Compound, Symmetry, Case, Functional, Remark, Result
amorphous In-Zn oxide (In:Zn = 1:2), -, "O atom (bonded to 2 In and 2 Zn; to 2 In and 3 Zn without the defect; 3.20 Å from the defect) at an O vacancy holding one H (charge +1; as H on metal; the missing O was bonded to 2 In and 2 Zn; nearest metals Zn at 1.9 Å, In at 2.0 Å, Zn at 2.3 Å, In at 2.4 Å and Zn at 3.3 Å)", r2SCAN, "not checked against measurements; a learned potential made the glass; without the cell's charged background, about 0.2 eV higher per unit of positive charge; with the core hole its sign may differ", initial-state O 1s binding-energy shift (relative to its element's mean in the defect-free film) -0.65 eV; initial-state O 1s binding-energy shift (relative to the same atom without the defect) -0.04 eV
amorphous ternary oxide containing indium and gallium in a mole ratio of 1 to 2, -, "Ga atom (bonded to 4 O at 1.77 to 1.97 Å), defect-free, quenched sample 6", LAK on r2SCAN geometries, such values missed their lab check; a learned potential made the glass, quadrupole coupling C_Q of ⁷¹Ga -27.7 MHz
bilayer of SnSSe (S-Sn-Se from the bottom) on SnSSe (Se-Sn-S from the bottom) sliding from AcB CbA to AcB AcB stacking, -, "sites lettered from the bottom, anions in capitals", optB86b-vdW, not checked against measurements, lattice constant (fixed at the lone layer's) 3.751 Å
reaction SiH3Cl* → SiH2Cl* + H* on Si-terminated MnP-type RhSi(011) (axes b < a < c) precovered with 4.4 PF3 per nm², -, 1.58 nm² cell, RPBE//rev-vdW-DF2, it binds differently on the clean surface, "energy of the transition state less that on the clean surface, both relative to the gas 0.77 eV"
C–H activation step C5H6(a) → C5H5(a) + H(a) on iridium (100), -, -, RPBE//rev-vdW-DF2, not checked against measurements, reaction energy (each species adsorbed separately) -0.61 eV
dissociation of BOC(CH3)(CHC(CH3)(O))* into acac* and B* on Pt(111), -, acac: acetylacetonate, RPBE//rev-vdW-DF2, not checked against measurements, reaction energy (each species adsorbed separately) 1.44 eV
AlN, -, "pair made of a sulfur-on-nitrogen substitution and a germanium-on-aluminum substitution, charge -1, spin 1/2, about Cs symmetry, nucleus: Al with 4 N at 1.86 to 1.91 Å, 4.79 Å from the atom with the most spin, mean of 3 alike", HSE06, -, net spin on the atom (in its Voronoi cell) 0.005 electrons; net s spin on the atom (in its PAW sphere) 0.001 electrons; net p spin on the atom (in its PAW sphere) 0.002 electrons
amorphous ternary oxide containing gallium and zinc in a mole ratio of 2 to 1, -, "Zn atom (bonded to 4 O; 3.98 Å from the defect) at an O vacancy holding two H (charge 0; as two H on metals; the missing O was bonded to 2 Ga and 1 Zn; nearest metals Ga at 1.7 Å, Zn at 1.8 Å, Ga at 2.1 Å, Ga at 3.0 Å and Ga at 3.3 Å)", r2SCAN, not checked against measurements; a learned potential made the glass; with the core hole its sign may differ, initial-state Zn 1s binding-energy shift (relative to its element's mean in the defect-free film) 0.43 eV; initial-state Zn 1s binding-energy shift (relative to the same atom without the defect) 0.07 eV
reaction Ru(MeCp)2* → Ru(cyclo[C(CH2)CHCHCHCH])(MeCp)* + H* on Ru(0001) precovered with 7.5 NH per nm², -, 1.59 nm² cell, RPBE//rev-vdW-DF2, "the layer has a lower arrangement that the search missed; the reactant is unbound in this method, so this means little", activation barrier from the adsorbed reactant 2.06 eV
amorphous In2O3, -, "O atom (bonded to 3 In; to 4 In without the defect; 2.57 Å from the defect) at two interstitial H from a split H2 (charge 0; as one H on metal and a hydroxyl; the metals nearest to either H are In at 1.9 Å, In at 2.1 Å, In at 2.6 Å, In at 2.6 Å and In at 3.1 Å)", r2SCAN, such values missed their lab check; a learned potential made the glass; includes a lasting rearrangement of the glass, quadrupole coupling C_Q of ¹⁷O 3.42 MHz; field-gradient asymmetry η 0.45
α-quartz SiO2, P3_221, "osmium-on-silicon substitution, charge -1, spin 3/2, about C2 symmetry, nucleus: Si with 4 O at 1.60 to 1.63 Å, 3.01 Å from the atom with the most spin, mean of 2 alike", r2SCAN on HSE06 geometries, -, net spin on the atom (in its Voronoi cell) 0.006 electrons
Mg-Ti co-doped wurtzite GaN with 16.7% Mg and 16.7% Ti on the cation sites, -, "(0001) film at +2% biaxial strain, one quasi-random Ga32Mg8Ti8N48 cell", r2SCAN+rVV10, -, effective coordination number of N 3.9; mean bond length of N 1.973 Å
"ZrO2:Mg (Pca2₁, 6.25% cation-site substitution, 3.12% of O sites vacant for charge balance)", -, "(001) film at 0% biaxial strain, one quasi-random Zr30Mg2O62 cell, uniform polarization reversal with the polar and spacer layers swapping roles", PBEsol, the same calculation in r2SCAN+rVV10 missed its lab check; the polar phase is strongly distorted; real films switch at far lower fields, intrinsic coercive field from the path's steepest slope (forward) 5.1 MV/cm; intrinsic coercive field from the path's steepest slope (backward) 2.0 MV/cm
Cl/Si(100)-(2×1) with Cl-Si-Si-Cl dimers, -, "etch step (*Si)SiCl3 + H2O(g) → *SiH + SiCl3(OH)(g) (H2O breaking the last Si-Si back bond; once the site has reacted with 2 Cl2), 1.18 nm² cell", HSE06-D3(BJ)//r2SCAN+rVV10, not checked against measurements; includes the strain of a crowded layer; may include the relief of strain in an etched pit, "reaction energy (from the separated reactants to the separated products) -2.80 eV; reaction energy (from the separated reactants to the adsorbed products, before desorption) -3.27 eV; desorption energy of the gaseous product 0.48 eV"
alpha-Al2O3, -, "pair made of a germanium-on-aluminum substitution and a germanium-on-aluminum substitution, charge -1, spin 1/2, about C1 symmetry", PBEsol on HSE06 geometries, this charge is never the stable one, net spin on all the Al atoms 0.02 electrons; net spin on all the Ge atoms 0.38 electrons; net spin on all the O atoms 0.60 electrons
"N dangling bond backed by three Ga, with the N replaced by S, near the SiO2/polar Al0.25Ga0.75N interfaces", -, "1.1 Å into the Al0.25Ga0.75N from interface 2, the N face, (000-1), of Al0.25Ga0.75N against SiO2", HSE06, one site in one model; this method missed its lab check, isotropic O-17 hyperfine coupling of the atom with the most spin (charge state +1) -49.0 MHz